Computed values

PBEsol+U run on Mg6ZnCd3O10 (Pm) (remark: doubtful: it includes the strain energy of another functional's geometry) finished: formation energy referenced to the R-3m phases of Mg3Zn2O5 and Mg3Cd2O5 = 12.31 meV/atom
PBEsol+U run on CdZn3Mg6O10 (No. 6) (remark: doubtful: it includes the strain energy of another functional's geometry) finished: formation energy referenced to the R-3m phases of Mg3Zn2O5 and Mg3Cd2O5 = 13.62 meV/atom